First-principles data

When HCOOH* decomposition to HCOO* + H* over Ir(111) in the presence of coadsorbed ethylcyclopentadienyl (EtCp) at 1.2 nm⁻² (1.61 nm² of surface per periodic cell) is calculated with harmonic transition-state theory on r2SCAN+rVV10//rev-vdW-DF2 (remark: the same calculation in rev-vdW-DF2 missed its lab check on clean surfaces' barriers), the log10 of the forward rate constant in s⁻¹ (200 °C) is 12.1, the log10 of the forward rate constant in s⁻¹ (300 °C) is 12.2, the log10 of the forward rate constant in s⁻¹ (400 °C) is 12.3 and the log10 of the backward rate constant in s⁻¹ (300 °C, per site at unit coverages) is 5.2.